When Ta at the (10-11)[1-210] symmetric tilt grain boundary in hcp Ru (one solute atom per 0.66 nm²) is calculated with DFT (r2SCAN) (remark: not checked against measurements), the surface binding energy of the solute relative to a substitutional site in bulk Ru, negative for binding, at the most stable site on either fracture surface is -0.32 eV.